Calculated properties

rev-vdW-DF2 run on molybdenum phosphide (MoP2) (space group Cmc2_1), at 6 GPa finished: average DOS within approximately ±0.2 eV of the Fermi level = 0.166 states/eV per atom
DFT (PBEsol) run on Mn2STe (space group Pmc21) finished: ρ = 4.410 g/cm^3, ⟨dNN⟩ = 2.471 angstrom, unit cell dimension a = 4.145 angstrom, b-axis lattice constant = 7.219 angstrom, lattice parameter c = 6.783 angstrom, mean bond length between the Mn site and its 4 nearest neighbours = 2.553 angstrom
r2SCAN-L run on LaAlSi2 (space group P-3m1) finished: calculated bandgap energy = 0.00 eV
PET-OMat-S (machine-learned potential) run on Fe2Si8As3P5 (space group P1), P1 order with 53% unlike pairs finished: formation energy = -0.21 eV per atom
SevenNet-l3i5 (machine-learned potential) run on intermetallic VFeCoGa (space group F-43m) finished: cell volume per atom = 11.8 Å³ per atom
DFT (PBEsol) run on intermetallic UHg2 (space group P6/mmm), +3.6% biaxial strain in the (0001) plane finished: unit cell dimension a = 5.243 angstrom, lattice parameter c = 2.887 angstrom, ρ = 15.44 g/cm^3, ⟨dNN⟩ = 2.887 angstrom, minimum first-shell coordination distance d_min of U = 2.887 angstrom, maximum distance from U to its first-shell neighbors = 3.354 angstrom [experiment: unstrained UHg2 (AlB2 type, P6/mmm): a = 4.976, c = 3.218 Å; unstrained UHg2 (hexagonal, P6/mmm): density 15.29 g/cm³]
DFT (r2SCAN) run on Ge7C (space group Pmm2), +1% biaxial strain in the (010) plane finished: average DOS within approximately ±0.2 eV of the Fermi level = 0.052 states/eV per atom, strain energy Es = 2.175 meV atom⁻¹, average in-plane stress (tensile positive) = 1.847 GPa
PBEsol+DMFT run on intermetallic RuCuAl4 (space group C2/m) finished: calculated bandgap energy = 0.00 eV
hybrid DFT (HSE06) run on sodium chromium hafnium telluride (NaCrHfTe4) (space group Cm), spins alternating (001) planes (remark: doubtful: it includes the strain energy of another functional's geometry) finished: energy relative to the FM-initialized state = -14.31 meV per Cr atom
PET-MAD-S 1.6 (machine-learned potential) run on hafnium silver arsenide (Hf2AgAs4) (space group P-4m2) finished: Hill-averaged shear modulus GH = 37.85 GPa, E_Hill = 100.4 GPa, second-order elastic constant C11 = 170.0 GPa, second-order elastic constant C12 = 90.51 GPa, second-order elastic constant C13 = 61.51 GPa, second-order elastic constant C33 = 123.8 GPa
hybrid DFT (HSE06) run on intermetallic TaTi4W5 (space group P4/mmm) finished: calculated bandgap energy = 0.00 eV
DFT (PBEsol) run on intermetallic EuZn (space group Pnma) finished: average DOS within approximately ±0.4 eV of the Fermi level = 2.397 states/eV per atom, spin polarization ratio near the Fermi energy = 72.47 %, Hill-averaged shear modulus GH = 10.77 GPa, E_Hill = 29.30 GPa, largest local magnetic moment (spin contribution) = 6.857 μ_B, Poisson's ratio (Voigt–Reuss–Hill average) = 0.360
hybrid DFT (HSE06) run on tetragonal GaAgS2, +0.8% biaxial strain in the (110) plane finished: strain perpendicular to the (110) plane = -0.689 %
revTPSS run on sodium lanthanum zirconium oxide (NaLaZr2O6) (space group R3) finished: calculated bandgap energy = 4.06 eV
hybrid DFT (HSE06) run on intermetallic CrPt2 (space group Cm) finished: average DOS within approximately ±0.2 eV of the Fermi level = 0.447 states/eV per atom, spin polarization ratio near the Fermi energy = 3.76 %, largest local magnetic moment (spin contribution) = 3.618 μ_B
PBEsol+U run on CuCa3N2O (space group P4/mmm), +2% uniaxial strain along [001] finished: calculated bandgap energy = 0.00 eV
DFT (PBEsol) run on PbGeTe6 (space group P4/mmm), +0.8% biaxial strain in the (110) plane finished: cell volume per atom = 30.5 Å³ per atom
rev-vdW-DF2 run on intermetallic NbAu2 (space group P6/mmm), -1.5% biaxial strain in the (11-20) plane finished: average DOS within approximately ±0.2 eV of the Fermi level = 0.331 states/eV per atom, strain energy Es = 9.174 meV atom⁻¹, average in-plane stress (tensile positive) = -5.834 GPa
DFT (PBEsol) run on nickel silicide (Ni5Si) (space group P-62m) finished: cell volume per atom = 10.3 Å³ per atom
DFT (r2SCAN) run on intermetallic Ti5Pb (space group Cmmm) finished: cell volume per atom = 18.2 Å³ per atom
MACE-MPA-0 (machine-learned potential) run on ruthenium silver copper oxide (RuAg2CuO4) (space group P2/m) finished: Hill-averaged shear modulus GH = 26.97 GPa, E_Hill = 74.21 GPa, Poisson's ratio (Voigt–Reuss–Hill average) = 0.376, aggregate compressional wave velocity VP = 4.386 km s⁻¹, polycrystalline shear wave velocity = 1.956 km s⁻¹, Debye temperature ΘD from the average sound velocity = 278.8 K
MACE-MPA-0 (machine-learned potential) run on lanthanum silicide (LaSi3) (space group Pm-3m) finished: Poisson's ratio (Voigt–Reuss–Hill average) = 0.295, aggregate compressional wave velocity VP = 5.409 km s⁻¹, polycrystalline shear wave velocity = 2.917 km s⁻¹, Debye temperature ΘD from the average sound velocity = 356.9 K
rev-vdW-DF2 run on vanadium manganese selenide (V3MnSe8) (space group R-3m) (remark: not the ground state) finished: magnetic moment per atom = 0.40 μ_B/atom
DFT (r2SCAN) run on strontium tin lead oxide (Sr8SnPbO12) (space group R-3), +1% uniaxial strain along [11-20] finished: calculated Eg^dir = 2.882 eV
HSE06+D3(BJ) run on V3TiSSe7 (space group Pm) finished: calculated bandgap energy = 0.00 eV
revTPSS run on ordered Zr0.5Ti0.5O2 (space group I4_1md), at 3 GPa finished: electron effective mass m* = 1.16 m0
hybrid DFT (HSE06) run on zinc indium aluminum telluride (ZnInAlTe4) (space group I-4) finished: calculated Eg^dir = 1.896 eV
TASK run on ZnLi2SiTe4 (space group I-4) finished: direction-averaged hole mass mh (harmonic mean) = 0.445 m0
r2SCAN+D3(BJ) run on MoTaSSe3 (space group P-3m1), at 8 GPa finished: B0 = 101 GPa
r2SCAN-L run on neptunium rhodium germanide (NpRh2Ge2) (space group I4/mmm), +1.5% biaxial strain in the (110) plane finished: magnetic moment per atom = 0.85 μ_B/atom
r2SCAN+rVV10 run on Sn3TiS4Se4 (space group Pm) finished: unit cell dimension a = 6.451 angstrom, b-axis lattice constant = 3.682 angstrom, lattice parameter c = 12.18 angstrom, ρ = 4.868 g/cm^3, ⟨dNN⟩ = 2.572 angstrom, conventional unit cell angle β = 90.36 degrees
SevenNet-0 (machine-learned potential) run on Cu2ZnSiSe4 (space group Pmn21), -1% biaxial strain in the (010) plane finished: strain energy Es = 1.146 meV atom⁻¹, average in-plane stress (tensile positive) = -0.836 GPa